PBEsol run on Na2Nb2SSe3 in P3m1, #156 finished: lowest optical phonon at the zone centre (negative if imaginary) = 41.92 cm⁻¹
PBEsol run on Al3Pt2Sr2 in C2/m, #12 finished: lowest optical phonon at the zone centre (negative if imaginary) = 69.69 cm⁻¹
MEAM (force field) run on Pd7Ti in I4/mmm, #139 finished: lowest optical phonon at the zone centre (negative if imaginary) = 95.06 cm⁻¹
rVV10 run on FeS6Ta2 in C2/m, #12 finished: lowest optical phonon at the zone centre (negative if imaginary) = -47.89 cm⁻¹
MEAM (force field) run on Ca3Mg4 in I4/mmm, #139 (remark: doubtful: it relaxed to a cell whose proportions differ from the given one's by over 8%) finished: lowest optical phonon at the zone centre (negative if imaginary) = 71.80 cm⁻¹
PBEsol run on HfS4Ti in P21, #4 finished: lowest optical phonon at the zone centre (negative if imaginary) = 79.57 cm⁻¹
SevenNet-l3i5 (machine-learned potential) run on In5Ni2Zr in I4/mmm, #139 finished: lowest optical phonon at the zone centre (negative if imaginary) = 16.43 cm⁻¹
SevenNet-l3i5 (machine-learned potential) run on BIn2Sb3 in I-4m2, #119 finished: lowest optical phonon at the zone centre (negative if imaginary) = 35.55 cm⁻¹
PBEsol run on CrMo4V8 in C2/m, #12 finished: lowest optical phonon at the zone centre (negative if imaginary) = 88.69 cm⁻¹
SevenNet-0 (machine-learned potential) run on Ag5Ti2 in I4/mmm, #139 finished: lowest optical phonon at the zone centre (negative if imaginary) = 42.58 cm⁻¹
r2SCAN run on Co4NiPt3 in Immm, #71 finished: lowest optical phonon at the zone centre (negative if imaginary) = 91.27 cm⁻¹
PBEsol run on B4Ni in R-3m, #166 finished: lowest optical phonon at the zone centre (negative if imaginary) = 291.1 cm⁻¹
PET-MAD-S 1.6 (machine-learned potential) run on Sr4S3 in R-3m finished: lowest optical phonon at the zone centre (negative if imaginary) = 52.11 cm⁻¹
MACE-MPA-0 (machine-learned potential) run on In2IrO6 in P42/mnm, #136 finished: lowest optical phonon at the zone centre (negative if imaginary) = 64.08 cm⁻¹
PBEsol run on Co5Ge3 in P63/mcm, #193 finished: lowest optical phonon at the zone centre (negative if imaginary) = 37.82 cm⁻¹
PET-MAD-S 1.6 (machine-learned potential) run on B4YZr in P6/mmm, #191 finished: lowest optical phonon at the zone centre (negative if imaginary) = 181.2 cm⁻¹
rigid-ion Morse (force field) run on Ca2O8SnTi2 in C2/m, #12 finished: lowest optical phonon at the zone centre (negative if imaginary) = 117.6 cm⁻¹
r2SCAN run on CoAuSn6 in R-3 finished: lowest optical phonon at the zone centre (negative if imaginary) = 32.27 cm⁻¹
MACE-MPA-0 (machine-learned potential) run on Al2Ir3Mn in P-3m1, #164 finished: lowest optical phonon at the zone centre (negative if imaginary) = 116.4 cm⁻¹
PBEsol run on Au2Ca2GaMg3 in Cm, #8 finished: lowest optical phonon at the zone centre (negative if imaginary) = 59.09 cm⁻¹
MACE-MPA-0 (machine-learned potential) run on zeta-N3Ti4 finished: lowest optical phonon at the zone centre (negative if imaginary) = 111.9 cm⁻¹
PBEsol run on F6NbZn in R-3, #148 finished: lowest optical phonon at the zone centre (negative if imaginary) = 93.10 cm⁻¹
rVV10 run on NbS8Sn3 in C2/m, #12 finished: lowest optical phonon at the zone centre (negative if imaginary) = -69.16 cm⁻¹
PBEsol run on Sc4FeRh3 in I4/mmm finished: lowest optical phonon at the zone centre (negative if imaginary) = 141.6 cm⁻¹
PBEsol run on AuCuInY in F-43m, #216 finished: lowest optical phonon at the zone centre (negative if imaginary) = 83.57 cm⁻¹
PET-MAD-S 1.6 (machine-learned potential) run on Sr4CaZn in P4/mmm finished: lowest optical phonon at the zone centre (negative if imaginary) = 38.72 cm⁻¹
MACE-MPA-0 (machine-learned potential) run on AsHgSbSn3 in P21/m, #11 finished: lowest optical phonon at the zone centre (negative if imaginary) = 12.42 cm⁻¹
MACE-MPA-0 (machine-learned potential) run on Al2CoNi2 in I4/mmm, #139 finished: lowest optical phonon at the zone centre (negative if imaginary) = 148.8 cm⁻¹
SevenNet-0 (machine-learned potential) run on SrSbS2I in P21/m finished: lowest optical phonon at the zone centre (negative if imaginary) = -49.00 cm⁻¹
r2SCAN+rVV10 run on BrCrSe in P3m1, #156 finished: lowest optical phonon at the zone centre (negative if imaginary) = 124.7 cm⁻¹
PBEsol run on ZrPt7Si2 in I4/mmm finished: lowest optical phonon at the zone centre (negative if imaginary) = 67.00 cm⁻¹
PET-OMAD-S (machine-learned potential) run on Al4AuBa2Pt in Amm2, #38 finished: lowest optical phonon at the zone centre (negative if imaginary) = 57.30 cm⁻¹